Crystal & Space group & Method & Remark & Heat of formation [eV/atom] \\
\hline
Au₆InSn₃ & Cmc2₁, #36 & optB88-vdW & doubtful: it includes the strain energy of another functional's geometry & -0.01 \\
Ti2Co & I4/mmm & SevenNet-l3i5 (machine-learned potential) & - & -0.37 \\
VTaCSe₂ & P3m1, #156 & rVV10 & - & -0.66 \\
Ag₄ZnIn₂ & C2/m, #12 & hybrid DFT (HSE06) & doubtful: it includes the strain energy of another functional's geometry & -0.01 \\
Ca₂ZnNAs & P2₁/m, #11 & DFT (PBEsol) & - & -0.93 \\
MgAgSn & I4/mmm & N12 & doubtful: it includes the strain energy of another functional's geometry & -0.10 \\
B19 TiPd & - & DFT (PBEsol) & - & -0.57 \\
Mn₃Cr₃Fe₅Si₅ & R3m, #160 & DFT (r2SCAN) & doubtful & -0.21 \\
SrCa₃Pt₂Cu₂Al₈ & Cm, #8 & PET-OMat-S (machine-learned potential) & - & -0.58 \\
ZrInSn & Cmcm & DFT (PBEsol) & - & -0.44 \\
Nb₄VC₅ & C2/m, #12 & MACE-MPA-0 (machine-learned potential) & - & -0.52 \\
MnAlB & C2/m & r2SCAN+rVV10 & doubtful: it includes the strain energy of another functional's geometry & -0.22 \\
SnHg₃Se₄ & I4̄2m, #121 & hybrid DFT (HSE06) & - & -0.24 \\
Ga2TeSe & C2/m & MS0 & doubtful: it includes the strain energy of another functional's geometry & -0.44 \\
BaRu₂O₆ & Pbam, #55 & DFT (r2SCAN) & - & -1.55 \\
Pd₂AuTe₆ & P3̄1m, #162 & vdW-DF3-opt1 & doubtful: it includes the strain energy of another functional's geometry & -0.23 \\